Calculated properties

Sb1 Sr1 (P6₃/mmc, hexagonal)
functional: BLYP
volume: 39.9 Å³ per atom

Cs3 Pd2 Rb1 Se3 Te1 (P1, triclinic)
functional: PBEsol
volume: 32.0 Å³ per atom

Mg1 Pb3 Sn2 Te6 (P3m1, trigonal)
functional: r2SCAN
volume: 32.6 Å³ per atom

gallium tantalate (Cmmm, orthorhombic), [100] axis strained uniaxially by +2%
functional: PBEsol
volume: 11.1 Å³ per atom